Q: What does DFT-r2SCAN give for the (011) surface of Cr5Si3 [F222]?
A: The surface energy per unit area is 1.82 J/m2.

Q: What does DFT-r2SCAN give for YZn11 [Pm-3m, No. 221]?
A: The average volume per atom is 15.5 Å3/atom.

Task: estimate the DFT-r2SCAN result for a (01-11) slab of α-B2O3 [P3_121, No. 152].
Answer: surface energy per unit area 0.38 J/m2
As measured, B2O3 (phase not stated) has a mean surface energy of 0.096 J/m² (solid).

Task: estimate the r2SCAN+U result for O6P2V [C2/c, No. 15].
Answer: ρ 3.14 g cm⁻³ and energy relative to the most stable decomposition products 13 meV atom⁻¹

Q: What does DFT-r2SCAN give for Sr5Sn2Ge [P21/c]?
A: The ρ is 4.14 g cm⁻³, the energy relative to the most stable decomposition products is 98 meV atom⁻¹, the cohesive energy is 3.07 eV atom⁻¹ and the density of states at the Fermi level is 0.10 per eV per atom.

Task: estimate the DFT-r2SCAN result for AlMoS5Zr [Cm, No. 8].
Answer: enthalpy of formation -1.31 eV atom⁻¹

Q: What does DFT-HSE06 give for AgHoO2 [R-3m, No. 166] (remark: 4f levels left out)?
A: The calculated band gap is 3.71 eV.

Task: estimate the r2SCAN+U result for Cu2FeSc3O7 [R3m].
Answer: rigidity modulus 50 GPa and Young's modulus E 137 GPa